Computed values

compound & case & functional & remark & result \\
\hline
cubic BN & hydrogen interstitial, neutral, 1 unpaired electron, 1e20 defects/cm³ & HSE06 (partly with r2SCAN force constants) + T-matrix and Boltzmann transport & the same calculation in r2SCAN missed its lab check; leaves out scattering by the defect's spin or reorientation; from a small supercell, whose images affect the defect strongly & lattice contribution to thermal conductivity at 300 K including boundary scattering with L$_{b}$ = 20 nm 61.0 W/m-K; lattice contribution to thermal conductivity at 300 K including boundary scattering with L$_{b}$ = 100 nm 164 W/m-K; lattice contribution to thermal conductivity at 300 K including boundary scattering with L$_{b}$ = 1000 nm 345 W/m-K \\
InGaZnO$_{4}$ with an amorphous structure & O atom (bonded to 1 In, 1 Ga and 1 Zn; 2.88 Å from the defect) at interstitial H (charge +1; as a hydroxyl; nearest metals In at 2.5 Å, In at 2.7 Å, In at 2.7 Å, Ga at 2.7 Å and Ga at 2.8 Å) & r2SCAN meta-GGA & such values missed their lab check; a learned potential made the glass & ¹⁷O quadrupole coupling C_Q (eQV_zz/h) 5.42 MHz; EFG asymmetry parameter η 0.40 \\